Q: What does DFT (r2SCAN) give for Hf₄Ni₃Rh (Pmm2)?
A: The R(450 nm) is 50 %, the R(550 nm) is 53 %, the R(633 nm) is 57 % and the R(650 nm) is 57 %.

Task: estimate the DFT (r2SCAN) result for Al₆NbW (P4/mmm).
Answer: R(450 nm) 55 %, R(550 nm) 49 %, R(633 nm) 51 % and R(650 nm) 51 %

Task: estimate the DFT (r2SCAN) result for In₂Pt₇Sr₃ (R-3m).
Answer: R(450 nm) 55 %, R(550 nm) 60 %, R(633 nm) 60 % and R(650 nm) 61 %

Task: estimate the DFT (r2SCAN) result for MgSc₂Zn₃ (P-3m1).
Answer: R(450 nm) 48 %, R(550 nm) 49 %, R(633 nm) 48 % and R(650 nm) 48 %

Q: What does DFT (r2SCAN) give for CuSi₂Zr₂ (C2/m)?
A: The R(450 nm) is 46 %, the R(550 nm) is 49 %, the R(633 nm) is 50 % and the R(650 nm) is 50 %.

Q: What does r²SCAN+rVV10 give for SSb₃Te₄Y₈ (R-3m)?
A: The R(450 nm) is 30 %, the R(550 nm) is 28 %, the R(633 nm) is 25 % and the R(650 nm) is 24 %.

Task: estimate the DFT (r2SCAN) result for Pd₂Y (Cmcm).
Answer: R(450 nm) 44 %, R(550 nm) 47 %, R(633 nm) 44 % and R(650 nm) 44 %

Q: What does DFT (r2SCAN) give for Cr₃Mn (Immm)?
A: The R(450 nm) is 46 %, the R(550 nm) is 40 %, the R(633 nm) is 42 % and the R(650 nm) is 43 %.

Q: What does DFT (r2SCAN) give for TcZn₂Zr₃ (P4/mmm)?
A: The R(450 nm) is 51 %, the R(550 nm) is 52 %, the R(633 nm) is 54 % and the R(650 nm) is 53 %.

Q: What does DFT (r2SCAN) give for Fe₂InTi (P4/mmm)?
A: The R(450 nm) is 46 %, the R(550 nm) is 50 %, the R(633 nm) is 56 % and the R(650 nm) is 57 %.

Q: What does DFT (r2SCAN) give for Ge₂Sr₃Zn₄ (C2/m)?
A: The R(450 nm) is 41 %, the R(550 nm) is 46 %, the R(633 nm) is 54 % and the R(650 nm) is 56 %.

Task: estimate the DFT (r2SCAN) result for Ba2MgRuO6 (Fm-3m).
Answer: R(450 nm) 29 %, R(550 nm) 29 %, R(633 nm) 33 % and R(650 nm) 32 %

Q: What does DFT (r2SCAN) give for Ca₃Pd₂Pt₇ (R-3m)?
A: The R(450 nm) is 57 %, the R(550 nm) is 65 %, the R(633 nm) is 65 % and the R(650 nm) is 65 %.

Q: What does DFT (r2SCAN) give for CrGa₃Ru₄ (I4/mmm)?
A: The R(450 nm) is 51 %, the R(550 nm) is 50 %, the R(633 nm) is 51 % and the R(650 nm) is 51 %.

Task: estimate the r²SCAN+rVV10 result for S₄Sn₅Te (C2/m).
Answer: R(450 nm) 62 %, R(550 nm) 59 %, R(633 nm) 58 % and R(650 nm) 58 %

Task: estimate the DFT (r2SCAN) result for AlNiTa₄ (P4/mcc).
Answer: R(450 nm) 51 %, R(550 nm) 54 %, R(633 nm) 58 % and R(650 nm) 59 %

Q: What does DFT (r2SCAN) give for Ge₄La₂Pt₃Zn (P-4m2)?
A: The R(450 nm) is 46 %, the R(550 nm) is 47 %, the R(633 nm) is 42 % and the R(650 nm) is 43 %.

Q: What does DFT (r2SCAN) give for InPdZr (P-62m)?
A: The R(450 nm) is 50 %, the R(550 nm) is 57 %, the R(633 nm) is 58 % and the R(650 nm) is 57 %.

Task: estimate the DFT (r2SCAN) result for IrPdScSn (F-43m).
Answer: R(450 nm) 39 %, R(550 nm) 40 %, R(633 nm) 38 % and R(650 nm) 36 %

Task: estimate the r²SCAN+rVV10 result for BrSeSr (Cmce).
Answer: R(450 nm) 33 %, R(550 nm) 36 %, R(633 nm) 36 % and R(650 nm) 36 %

Q: What does DFT (r2SCAN) give for S₂SeTeY₄ (P2/m)?
A: The R(450 nm) is 28 %, the R(550 nm) is 50 %, the R(633 nm) is 56 % and the R(650 nm) is 57 %.

Task: estimate the DFT (r2SCAN) result for Ga₄PdPt₃Sr₂ (P-4m2).
Answer: R(450 nm) 54 %, R(550 nm) 63 %, R(633 nm) 65 % and R(650 nm) 64 %

Q: What does DFT (r2SCAN) give for Ge₄Y₅ (Cmce)?
A: The R(450 nm) is 39 %, the R(550 nm) is 43 %, the R(633 nm) is 44 % and the R(650 nm) is 44 %.

Task: estimate the DFT (r2SCAN) result for Au₇Ca₂In (P-4m2).
Answer: R(450 nm) 46 %, R(550 nm) 58 %, R(633 nm) 66 % and R(650 nm) 67 %